Calculations on tetragonal ordered Ba$_{0.25}$Sr$_{0.75}$S (space group No. 123) with r2SCAN+rVV10 yield a splitting of the top two valence bands of 0.00 eV. With r2SCAN, we obtain for FrBi4F13 (space group I-4) a splitting of the top two valence bands of 0.13 eV. With r2SCAN+rVV10, we obtain for orthorhombic potassium tetraselenotungstate (space group No. 62) a splitting of the top two valence bands of 0.00 eV. With r2SCAN, we obtain for KAgPtF6 (space group P-31c) a splitting of the top two valence bands of 0.00 eV. Calculations on Li3BN2 (space group P42/mnm) with r2SCAN yield a splitting of the top two valence bands of 0.00 eV. With r2SCAN+rVV10, we obtain for monoclinic InK$_{2}$RbI$_{4}$ (space group No. 10) a splitting of the top two valence bands of 0.98 eV. Calculations on monoclinic NdAgRbCl$_{5}$ (space group No. 15) with r2SCAN+rVV10 yield a splitting of the top two valence bands of 0.05 eV. With r2SCAN+rVV10, we obtain for Na2AgSbCl6 (space group R3) a splitting of the top two valence bands of 0.66 eV. With r2SCAN+rVV10, we obtain for orthorhombic InAgSeS (space group No. 24) a splitting of the top two valence bands of 0.06 eV. With r2SCAN, we obtain for Li4HgAs2 (space group R-3m) a splitting of the top two valence bands of 0.00 eV. With r2SCAN, we obtain for orthorhombic SnAlF$_{5}$ (space group No. 71) a splitting of the top two valence bands of 2.28 eV. With r2SCAN+rVV10, we obtain for rhombohedral YFrSe$_{2}$ (space group No. 166) a splitting of the top two valence bands of 0.00 eV. With r2SCAN+rVV10, we obtain for monoclinic C$_{5}$H$_{5}$AlBr$_{3}$N (space group No. 14) a splitting of the top two valence bands of 0.00 eV. With r2SCAN+rVV10, we obtain for CsAlBr4 (space group Pnma) a splitting of the top two valence bands of 0.00 eV. Calculations on monoclinic scandium niobate (space group No. 15) with r2SCAN yield a splitting of the top two valence bands of 0.10 eV. Calculations on rhombohedral Y$_{3}$TbNa$_{4}$S$_{8}$ (space group No. 166) with r2SCAN yield a splitting of the top two valence bands of 0.00 eV. With r2SCAN, we obtain for monoclinic SrRaP$_{6}$ (space group No. 8) a splitting of the top two valence bands of 1.14 eV. Calculations on orthorhombic MgTl$_{2}$BrCl$_{3}$ (space group No. 71) with r2SCAN+rVV10 yield a splitting of the top two valence bands of 0.97 eV. With r2SCAN+rVV10, we obtain for tetragonal ZnTl$_{2}$CsCl$_{5}$ (space group No. 140) a splitting of the top two valence bands of 0.00 eV. With r2SCAN, we obtain for cubic ZrSr$_{2}$GeO$_{6}$ (space group No. 225) a splitting of the top two valence bands of 0.00 eV. Calculations on Na2BaMg(PO4)2 (space group P-3m1) with r2SCAN yield a splitting of the top two valence bands of 0.00 eV. Calculations on hexagonal AlSr$_{3}$N$_{3}$ (space group No. 176) with r2SCAN yield a splitting of the top two valence bands of 0.00 eV. With r2SCAN+rVV10, we obtain for rhombohedral C$_{6}$H$_{38}$B$_{2}$MgN$_{18}$ (space group No. 148) a splitting of the top two valence bands of 0.11 eV. With r2SCAN, we obtain for tetragonal thorium nitride chloride (space group No. 129) a splitting of the top two valence bands of 0.51 eV.